Computed values

Calculations on BaAuTl3 [#107] with r2SCAN+rVV10 yield a net magnetic moment μ of 0.00 μ_B/atom.
With DFT (r2SCAN), we obtain for La7Al [#187] a net magnetic moment μ of 0.00 μ_B/atom.
With DFT (r2SCAN), we obtain for La3Ge2Cl [Immm] a net magnetic moment μ of 0.00 μ_B/atom.
Calculations on RbMg2Sb2 [#139] with DFT (r2SCAN) yield a net magnetic moment μ of 0.00 μ_B/atom.
Calculations on potassium tetrahydridozincate [#216] with r2SCAN+rVV10 yield a net magnetic moment μ of 0.00 μ_B/atom.
Calculations on PdTi3S6 [#157] with DFT (r2SCAN) yield a net magnetic moment μ of 0.00 μ_B/atom.
With DFT (r2SCAN), we obtain for ThAuIn [#189] a net magnetic moment μ of 0.00 μ_B/atom.
Calculations on RbZr2Pd2As3 [#115] with r2SCAN+rVV10 yield a net magnetic moment μ of 0.00 μ_B/atom.
Calculations on LiCo2Ru2P12 [#12] with DFT (r2SCAN) yield a net magnetic moment μ of 0.00 μ_B/atom.
Calculations on Li2Hg3PbBi4 [P4/mmm] with DFT (PBEsol) yield a net magnetic moment μ of 0.00 μ_B/atom.
With DFT (r2SCAN), we obtain for ScGaSeS2 [#31] a net magnetic moment μ of 0.00 μ_B/atom.
With r2SCAN+rVV10, we obtain for CaCuIn2 [#63] a net magnetic moment μ of 0.00 μ_B/atom.
Calculations on K5Sb3 [#63] with r2SCAN+rVV10 yield a net magnetic moment μ of 0.00 μ_B/atom.
With DFT (r2SCAN), we obtain for La5LuF18 [#1] a net magnetic moment μ of 0.00 μ_B/atom.
Calculations on CsGaTe2 [#140] with r2SCAN+rVV10 yield a net magnetic moment μ of 0.00 μ_B/atom.
Calculations on YGaO3 [#194] with DFT (r2SCAN) yield a net magnetic moment μ of 0.00 μ_B/atom.